First-principles data

Formula & System & Functional & Remark & Result \\
\hline
Zn_6/NH-TiN(111) (full NH layer on the next N sites) & lowest heaped or upright form & r²SCAN+rVV10 & an idealized termination & shortest Zn-Zn distance within the cluster 2.56 Å; shortest distance to a surface N atom 2.17 Å; net Bader charge on the cluster 0.22 e; net Hirshfeld spin moment on the cluster 0.0 μB; adhesion energy against the free cluster frozen in this shape (positive if bound) 1.84 eV \\
5-atom Zn cluster supported on H-covered Ru(0001) (one full layer of H, all in fcc hollows) & lowest heaped or upright form & r²SCAN+rVV10 & - & shortest Zn-Zn distance within the cluster 2.37 Å; shortest distance to a surface H atom 1.89 Å; net Bader charge on the cluster 1.35 e; net Hirshfeld spin moment on the cluster 0.0 μB; adhesion energy against the free cluster frozen in this shape (positive if bound) 5.18 eV \\
a 6-atom Zn cluster on graphene & lowest heaped or upright form & r²SCAN+rVV10 & - & shortest Zn-Zn distance within the cluster 2.54 Å; shortest distance to a surface C atom 3.29 Å; net Bader charge on the cluster 0.08 e; net Hirshfeld spin moment on the cluster 0.0 μB; adhesion energy against the free cluster frozen in this shape (positive if bound) 0.72 eV \\
5-atom Zn cluster on α-cristobalite SiO$_{2}$(101) at 4.9 F nm⁻² & lowest heaped or upright form & r²SCAN+rVV10 & - & shortest Zn-Zn distance within the cluster 2.56 Å; shortest distance to a surface F atom 3.22 Å; net Bader charge on the cluster 0.13 e; net Hirshfeld spin moment on the cluster 0.0 μB; adhesion energy against the free cluster frozen in this shape (positive if bound) 0.45 eV \\
2-atom Zn cluster on the Ta(110) surface & lowest flat-lying form & r²SCAN+rVV10 & - & shortest Zn-Zn distance within the cluster 2.76 Å; shortest distance to a surface Ta atom 2.63 Å; net Bader charge on the cluster -0.53 e; net Hirshfeld spin moment on the cluster 0.0 μB; adhesion energy against the free cluster frozen in this shape (positive if bound) 3.95 eV \\
6-atom zinc cluster supported on β-Si$_{3}$N$_{4}$(10$\bar{1}$0) bearing 4.5 NH$_{2}$ and 4.5 NH per square nanometre & lowest flat-lying form & r²SCAN+rVV10 & a lower structure may have been missed; the flat form may be barely stable, or a saddle & shortest Zn-Zn distance within the cluster 2.53 Å; shortest distance to a surface N atom 2.23 Å; net Bader charge on the cluster 0.08 e; net Hirshfeld spin moment on the cluster 0.1 μB; adhesion energy against the free cluster frozen in this shape (positive if bound) 1.77 eV \\
a 2-atom Zn cluster on Al(111) & lowest flat-lying form & r²SCAN+rVV10 & - & shortest Zn-Zn distance within the cluster 2.49 Å; shortest distance to a surface Al atom 2.60 Å; net Hirshfeld spin moment on the cluster 0.0 μB; adhesion energy against the free cluster frozen in this shape (positive if bound) 2.30 eV \\